Calculated properties

compound & space group & system & theory & result \\
\hline
orthorhombic Ba$_3$O$_9$Ti$_2$Zr & Pmm2 & (010) plane strained biaxially by +3% & HSE06 hybrid DFT & calculated E$_{gap}$ 3.61 eV \\
cubic PtV & Pm$\bar{3}$m & keeping the TiPt lattice & WC & mean density of states in a window of roughly ±0.2 eV centred on E$_F$ 1.804 states/eV per atom; ⟨v$_F$⟩ 2.873 10⁵ m/s; spin polarisation in the vicinity of the Fermi level 48.58 %; largest local magnetic moment (spin contribution) 1.644 μ_B \\